First-principles data

Calculations on a (101̄1)-oriented Pd₂AuBi₄ surface [R3̄m, rhombohedral] (11.8-Å-thick slab) with MACE-MPA-0 (machine-learned potential) yield a surface energy σ of 0.4 J m⁻².
With BEEF-vdW, we obtain for Ti₂Co₂Pd [P4/mbm, tetragonal] (remark: doubtful: it includes the strain energy of another functional's geometry) an E_form of -0.4 eV per atom.
With r2SCAN+D3(BJ), we obtain for In substituting for Ga (4-fold site) in Ga₂Al₄N₃P₃ [P3m1, trigonal] (1 of 8 replaced) a substitutional energy of 1.3 eV.
Calculations on Ga4P3Bi [P-43m] with SG4 yield an E_form of -0.2 eV per atom.
With PBEsol, we obtain for Sn substituting for Al (site 2 of 3) in Ti2Cu3Al3 [Pmmm] (1 in 12) a N(E) within ~0.4 eV of EF of 0.686 states/eV per atom.
With HLE17, we obtain for Fr₂NiH₃F [Fmm2, orthorhombic] an electron effective mass of 2.41 m_0.
With SCAN+rVV10, we obtain for a (0 0 1)-oriented Ta₂MoO₆ surface [P4₂/mnm, tetragonal] (12.8-Å-thick slab) a theoretical bandgap of 0.0 eV.
Calculations on the (11-20) surface of Rb4SeTe [R-3m] (8.7 Å film) with HSE06 yield an average nearest-neighbor distance of 3.459 Å, a film thickness (nucleus to nucleus) of 5.935 Å and a shortest interatomic contact of 3.392 Å.
Calculations on a neutral H monovacancy (site 1 of 3) in KH₃O₂ [P2₁/c, monoclinic] (24-atom supercell, elemental reference states) with LAK (remark: doubtful: it includes the strain energy of another functional's geometry) yield a defect formation enthalpy ΔHf of 2.9 eV.
With r2SCAN+D3(BJ)-ATM, we obtain for Si substituting for Sn in VPd₉Sn₂ [P4/mmm, tetragonal] (1 of 4 replaced) a substitutional energy of 0.6 eV.
With PBEsol, we obtain for a neutral S monovacancy (site 6 of 6) in CdHg₃Zn₂S₆ [P3m1, trigonal] (36-atom supercell, elemental reference states) a defect formation enthalpy ΔHf of 2.2 eV.
With HSE06, we obtain for Mg substituting for Au in KAuSe₂ [P4/mbm, tetragonal] (with 12.5% magnesium) a theoretical largest energy gap near the Fermi level of 1.445 eV and a theoretical HOMO-LUMO gap of 0.000 eV.
Calculations on I substituting for S (site 1 of 5) in Mg₂Pb₂SnS₅ [R3m, rhombohedral] (1 of 15 replaced) with HSE06 yield a theoretical largest energy gap near the Fermi level of 0.362 eV and a theoretical HOMO-LUMO gap of 0.000 eV.
Calculations on a (0 0 1)-oriented FeRh₂Al₈ surface [Immm, orthorhombic] (5.3-Å-thick slab) with HSE06 (remark: not the ground state; doubtful) yield a net spin moment of 0.1 μ_B/atom.
With PBEsol, we obtain for a (1 1 0)-oriented Au₃InSb₂ surface [I4/mmm, tetragonal] (5.6-Å-thick slab) a surface energy σ of 0.5 J m⁻².
Calculations on Rh substituting for Pt in PtNi₃CuAl₃ [P4mm, tetragonal] (1 of 4 replaced) with HSE06 yield a N(E) within ~0.4 eV of EF of 0.295 states/eV per atom.